DFT results

1. FeCu2Zn (space group P4mm, #99): r²SCAN volume-normalized absorption cross section of a small nanosphere in water (400–700 nm) 20 μm²/μm³, volume-normalized absorption cross section of a small nanosphere in water (700–1350 nm) 3.9 μm²/μm³
2. Y2PdAg6 (space group C2/m, #12): r²SCAN volume-normalized absorption cross section of a small nanosphere in water (400–700 nm) 24 μm²/μm³, volume-normalized absorption cross section of a small nanosphere in water (700–1350 nm) 6.2 μm²/μm³
3. SrY2Se3 (space group P-3m1): r²SCAN+rVV10 volume-normalized absorption cross section of a small nanosphere in water (400–700 nm) 33 μm²/μm³, volume-normalized absorption cross section of a small nanosphere in water (700–1350 nm) 14 μm²/μm³
4. LaAuGa (space group Pnma, #62): r²SCAN volume-normalized absorption cross section of a small nanosphere in water (400–700 nm) 20 μm²/μm³, volume-normalized absorption cross section of a small nanosphere in water (700–1350 nm) 5.7 μm²/μm³
5. Zr6PtC4 (space group Cmcm, #63): r²SCAN volume-normalized absorption cross section of a small nanosphere in water (400–700 nm) 16 μm²/μm³, volume-normalized absorption cross section of a small nanosphere in water (700–1350 nm) 6.4 μm²/μm³
6. BaMgIn2Ge (space group Imm2, #44): r²SCAN volume-normalized absorption cross section of a small nanosphere in water (400–700 nm) 13 μm²/μm³, volume-normalized absorption cross section of a small nanosphere in water (700–1350 nm) 5.3 μm²/μm³
7. Ba3Al3Si2 (space group Cmcm, #63): r²SCAN volume-normalized absorption cross section of a small nanosphere in water (400–700 nm) 15 μm²/μm³, volume-normalized absorption cross section of a small nanosphere in water (700–1350 nm) 6.5 μm²/μm³
8. V2FeNi (space group P4/mmm, #123): r²SCAN volume-normalized absorption cross section of a small nanosphere in water (400–700 nm) 12 μm²/μm³, volume-normalized absorption cross section of a small nanosphere in water (700–1350 nm) 5.3 μm²/μm³